DFT results

Calculations on Al2Ge2O7 [C2/c] with HSE06 yield a computed band gap of 5.61 eV. Calculations on LuBO3 [P-62c] with r2SCAN yield a computed band gap of 4.79 eV.